DFT results

- Mg6TeSe5 in P31m: MACE-MPA-0 (machine-learned potential) formation enthalpy -1.20 eV per atom
- GaN, Si-on-Ga substitution, 12.5% Si doping: GGA-PBE computed widest DOS gap near the Fermi level EF 1.957 eV, computed gap between the highest occupied and lowest unoccupied levels 0.000 eV; vs lab value: undoped GaN (wurtzite, P63mc): band gap = 3.39 eV (298 K)
- Ca2SeTe in R3m: r²SCAN unit cell dimension a 4.804 angstrom, c-axis length 23.84 angstrom
- MgAl2Se4 in Fd-3m: GGA-PBEsol computed E_gap 1.68 eV
- Ga2Al2As3P in Pm, Zn-on-Ga substitution (next to 2 As and 2 P), substituted fraction x = 1/8: GGA-PBEsol energy of substitution 0.78 eV
- CdTe, Sb-on-Te substitution, substituted fraction x = 1/16: r²SCAN (remark: doubtful: it includes the strain energy of another functional's geometry) energy of substitution 1.75 eV
- AuTlI4 in P21/c, two-dimensional crystal, 2-layer: GLLB-SC computed Eg (direct) 0.769 eV
- RuCuAl2 in P4/mmm, Cd substituting for Al, 1 in 16: r²SCAN unit cell dimension a 4.174 angstrom, c-axis length 3.040 angstrom, avg. dopant–NN distance (8 neighbors) 2.658 angstrom, relative change in mean atomic volume 1.626 %